Calculated properties

Compound & Symmetry & System & Method & Lattice constant a [Å] & Lattice constant c [Å] & Density [g/cm³] & Mean distance to the nearest neighbour [Å] & Shortest distance from Ti to its first shell of neighbours [Å] & Longest distance from Ti to its first shell of neighbours [Å] \\
\hline
Zr2Ti3N5 & R-3m & at 4.5 GPa & DFT-PBEsol & 3.065 & 37.45 & 6.477 & 2.144 & 2.122 & 2.124 \\